Ba₄LiAg₃Cu₄As₈ (I4̄2m); DFT-r2SCAN; formation energy from the elements: -0.7 eV/atom